Calculated properties

According to B3LYP-D4/C-PCM, the first intermediate for Si-O bond breaking with aqueous HF2⁻ as the etching species (SiO2 represented by the Si(OH)3-OSi(OH)3 cluster) (3 further explicit waters, etchant at 1 mol/L, associative path; at this point: adduct) has a r(Si–O_leaving) of 1.719 Å, a Si–F distance to the incoming group of 1.742 Å and an angle of the new bond relative to the bond to the leaving group of 178 deg.
At the ωB97X-D3(BJ) level, the gas-phase reaction Si(CH3)3(OCH3) + B(OH)(OSiH3)2 → Si(CH3)3(OB(OSiH3)2) + CH3OH (second reactant: a molecular model of boron's hydroxyl; surface modeled: silica) shows a Si-O distance (new bond, first product) of 1.68 Å, a Si-O Mayer BO (bond formed, product 1) of 1.01, a Hirshfeld charge of the reaction-site Si atom in the first product of 0.46 e, a new H–O bond length in the second product of 0.96 Å and a Mayer bond index for the H-O bond formed in the second product of 0.98.
At the B3LYP-D4/C-PCM level, the second transition state in the aqueous cleavage of the Si-O bond of Si(CH3)2(OH)-OSi(OH)3 (a cluster model of a low-k organosilicate) by HF (3 further explicit waters, etchant at 1 mol/L, associative path; at this point: Si-O breaks and H transfer) shows a r(Si–O_leaving) of 2.018 Å and a modulus of the imaginary frequency ωi of 243 cm-1.
According to B3LYP-D4/C-PCM, the SiO2 model cluster Si(OSiH3)3-OH at the first transition state of its silicon–oxygen bond cleavage by H3PO4 in aqueous medium (3 further explicit waters, etchant at 1 mol/L, associative path; at this point: Si-O forms) has a r(Si–O_leaving) of 1.666 Å, a modulus of the imaginary frequency ωi of 91 cm-1, a length of the forming Si–O bond of 2.140 Å and an attack angle relative to the bond to the leaving group of 80 deg.
According to B3LYP-D4/C-PCM, the first transition state in the aqueous cleavage of the Si-O bond of Si(OH)3-OSn(OH)3 (a cluster model of a silicate of Sn) by OH⁻ (3 further explicit waters, etchant at 1 mol/L, associative path; at this point: Si-O forms and 2 H transfers) has a r(Si–O_leaving) of 1.706 Å, a modulus of the imaginary frequency ωi of 1190 cm-1, a length of the forming Si–O bond of 1.889 Å and an attack angle relative to the bond to the leaving group of 88 deg.
At the B3LYP-D4/C-PCM level, the fifth transition state in the aqueous cleavage of the Si-O bond of Si(NH2)2(OH)-OSiH3 (a cluster model of silicon oxynitride) by H3PO4 (3 further explicit waters, etchant at 1 mol/L, associative path; at this point: Si-O breaks) shows a r(Si–O_leaving) of 2.709 Å and a modulus of the imaginary frequency ωi of 71 cm-1.
According to B3LYP-D4/C-PCM, the second transition state in the aqueous cleavage of the Si-O bond of SiF2-O in the ring SiF2O(SiH2O)2 (a cluster model of strained SiO2) by acid hydrolysis with H3O⁺ (3 further explicit waters, etchant at 1 mol/L, associative path; at this point: 2 H transfers) has a r(Si–O_leaving) of 1.888 Å and a modulus of the imaginary frequency ωi of 392 cm-1.
According to B3LYP-D4/C-PCM, the fourth intermediate in the aqueous cleavage of the Si-O bond of SiF3-OAs(OH)2 (a cluster model of arsenic-doped oxide) by OH⁻ (3 further explicit waters, etchant at 1 mol/L, associative path; at this point: adduct) has a r(Si–O_leaving) of 1.894 Å.